DFT results

ordered Mg₀.₅Zn₀.₅Se in P3m1, As replacing Se (next to 1 Mg and 3 Zn), biaxial ε∥ = -0.8% on (0001), doping level 1/18 by PBEsol → cell length a 4.053 Å, c lattice constant 6.783 Å, average nearest-neighbor distance at the 4-coordinate dopant site 2.464 Å, per-atom volume change ΔV/V0 0.456 %
Ge₂Si₅ in Imm2, C replacing Ge (site 4 of 4), 1 out of 8 by LDA (remark: doubtful: it includes the strain energy of another functional's geometry) → substitution energy 1.26 eV
ZrPtGe₂ in Pmn2₁ by r²SCAN (remark: doubtful: it includes the strain energy of another functional's geometry) → heat of formation -0.59 eV/atom
KCaCO₃F in P-6m2, Ba replacing K, 1 out of 4 by PBE → substitution energy 0.82 eV
TiSnF₈ in Cmmm by PBE+D3(BJ) → cell length a 5.681 Å, lattice constant b 8.120 Å, c lattice constant 5.691 Å
TaNbCTe (1 0 0) in Imm2, 6.4 Å thick by PBE → average distance from each atom to its closest neighbor 2.188 Å, extent of the slab's atomic coordinates along the surface normal 4.919 Å, shortest interatomic distance 1.590 Å
ordered AuZn₀.₂₅Cd₀.₇₅ in R-3m by WC (remark: doubtful: it includes the strain energy of another functional's geometry) → alloy formation enthalpy from the R-3m parent compounds AuCd and AuZn 19.08 meV atom⁻¹
TiPtSe₂Te₂, Cl replacing Te (next to 3 Ti) in a sheet, 1 out of 8 by PBEsol → density of states within about 0.4 eV of the Fermi energy 0.523 states/eV per atom